Compound, Symmetry, Theory, Shortest W–O bond length [Å], Shortest Lu–O bond length [Å], Shortest Ba–O bond length [Å]
Ba6Lu2W3O18, R-3m, DFT-r2SCAN, 1.84, 2.14, 2.73